Nb2VO7 (space group Cm) by r²SCAN+U+rVV10 (remark: the magnetic order is undecided) => highest magnetic moment on any atom 0.77 μB, saturation magnetisation μ_0M_s 0.09 T, magnetic energy difference ΔE = E_other − EFM (lowest-energy other order) 0.0 meV per magnetic atom
monoclinic K3AlGe2Ta4O17 (space group C2/m) by HSE06 hybrid DFT => computed direct gap Eg^dir 3.95 eV
hexagonal MgHf4B6 (space group P-6m2) by r2SCAN meta-GGA => net magnetization 0.00 μ_B/atom
monoclinic Cu2Ti2O5 (space group P2) by r2SCAN meta-GGA => density 4.67 g/cm3, formation energy with respect to competing phases 35 meV/atom, atomisation energy per atom 5.84 eV/atom
rhombohedral Zr3TaN4 (space group R-3m) by r2SCAN meta-GGA => density 9.10 g/cm3, atomisation energy per atom 7.23 eV/atom, DOS at EF 0.343 per eV per atom
HfInGa2 (space group Cmcm) by r2SCAN meta-GGA => V/N 19.5 Å³ per atom
rhombohedral BaVSe4 (space group R-3c) by r2SCAN meta-GGA => computed direct gap Eg^dir 0.55 eV
orthorhombic SrHf2O5 (space group Fddd) by r2SCAN meta-GGA => density 7.96 g/cm3, formation energy with respect to competing phases 21 meV/atom, atomisation energy per atom 7.28 eV/atom